r2SCAN+rVV10 run on BCl3 adsorption on AlN(10-10) bearing Al–NH2 and N–H terminations, one per top atom, coverage 1.08 per nm², intact finished: closest bonding distance of adsorbate B to surface N = 1.58 Å, length of the shortest N-H···Cl H-bond, measured from the surface H atom to the acceptor = 2.33 Å, largest Δd(B-Cl) on adsorption = 0.132 Å